Computed values

crystal & symmetry & method & result \\
\hline
ZrTaTiSi6 & P2 & PET-OMAD-S (machine-learned potential) & volume 15 Å³/atom \\
Au2 Cu1 Fr1 Se2 & No. 12 & r²SCAN & static dielectric constant 7 \\